Computed values

1. MgZnHgTe3 in No. 44, -2% biaxial strain in the (001) plane: DFT (r2SCAN) distance from Hg to its farthest first-shell neighbor 2.827 Å, out-of-plane strain ε⊥ for the (001) orientation 2.486 %
2. Cd2HgZnSe4 in No. 8, -2% biaxial strain in the (001) plane: DFT-PBE distance from Hg to its farthest first-shell neighbor 2.718 Å, out-of-plane strain ε⊥ for the (001) orientation 2.265 %
3. CdHgZn3Te5 in No. 8, +2% uniaxial strain along [001]: DFT-PBEsol distance from Hg to its farthest first-shell neighbor 2.814 Å, average strain perpendicular to the loading direction -0.749 %
4. CdHgZn2S4 in Cm, -2.4% biaxial strain in the (010) plane: DFT (r2SCAN) distance from Hg to its farthest first-shell neighbor 2.529 Å, out-of-plane strain ε⊥ for the (010) orientation 2.734 %
5. NiAg2Hg in No. 12, +1.6% biaxial strain in the (100) plane: DFT-PBE distance from Hg to its farthest first-shell neighbor 3.032 Å, out-of-plane strain ε⊥ for the (100) orientation -1.909 %
6. Cd3HgS3Se in No. 6, +1.5% uniaxial strain along [001]: DFT-PBEsol distance from Hg to its farthest first-shell neighbor 2.635 Å, average strain perpendicular to the loading direction -0.546 %
7. Cd4HgS2Te3 in No. 8, -1% biaxial strain in the (100) plane: DFT-PBE distance from Hg to its farthest first-shell neighbor 2.852 Å, out-of-plane strain ε⊥ for the (100) orientation 1.018 %
8. Mg2CdHgTe4 in No. 8, +2% biaxial strain in the (010) plane: DFT-PBE distance from Hg to its farthest first-shell neighbor 2.915 Å, out-of-plane strain ε⊥ for the (010) orientation -1.623 %
9. HgZn3Te4 in No. 38, -1% uniaxial strain along [010]: DFT-PBEsol distance from Hg to its farthest first-shell neighbor 2.772 Å, average strain perpendicular to the loading direction 0.302 %
10. CdHg5S6 in Pm, -0.75% biaxial strain in the (001) plane: DFT-PBE distance from Hg to its farthest first-shell neighbor 2.590 Å, out-of-plane strain ε⊥ for the (001) orientation 0.638 %
11. HgPBr in No. 8, -1.5% biaxial strain in the (001) plane: PBE+D3(BJ) distance from Hg to its farthest first-shell neighbor 2.516 Å, out-of-plane strain ε⊥ for the (001) orientation 0.560 %
12. Cd4Hg4S7Se in No. 6, -0.5% biaxial strain in the (001) plane: DFT-PBEsol distance from Hg to its farthest first-shell neighbor 2.640 Å, out-of-plane strain ε⊥ for the (001) orientation 0.584 %
13. HgAsNI2 in Amm2, at 3 GPa: rev-vdW-DF2 distance from Hg to its farthest first-shell neighbor 2.106 Å, ΔV/V0 -15.37 %
14. AuHgPb8 in No. 21, -1.5% biaxial strain in the (010) plane: DFT-PBE distance from Hg to its farthest first-shell neighbor 3.192 Å, out-of-plane strain ε⊥ for the (010) orientation 2.067 %
15. Hg5SeTe4 in No. 8, -0.5% biaxial strain in the (001) plane: DFT-PBEsol distance from Hg to its farthest first-shell neighbor 2.823 Å, out-of-plane strain ε⊥ for the (001) orientation 0.621 %
16. HgZn5S4Se2 in No. 8, +1% biaxial strain in the (001) plane: DFT (r2SCAN) distance from Hg to its farthest first-shell neighbor 2.634 Å, out-of-plane strain ε⊥ for the (001) orientation -0.638 %
17. Hg2CdTe3 in No. 5, +2.4% biaxial strain in the (001) plane: DFT-PBE distance from Hg to its farthest first-shell neighbor 2.726 Å, out-of-plane strain ε⊥ for the (001) orientation -1.323 %
18. CdHgBe3Se5 in No. 44, +1.2% uniaxial strain along [100]: DFT-PBE distance from Hg to its farthest first-shell neighbor 2.671 Å, average strain perpendicular to the loading direction -0.300 %
19. Hg2MgSTe2 in Imm2, -1% uniaxial strain along [100]: DFT-PBEsol distance from Hg to its farthest first-shell neighbor 2.805 Å, average strain perpendicular to the loading direction 0.404 %